First-principles data

O<sub>4</sub>SiZn<sub>2</sub> (Fddd) by PBE0 -> band gap by PBE0 5.11 eV [measured: O4SiZn2 (willemite, R-3): band gap 5.4 eV]
beta-K2SO4-type Ba<sub>2</sub>O<sub>4</sub>Si by PBE0 -> band gap by PBE0 7.17 eV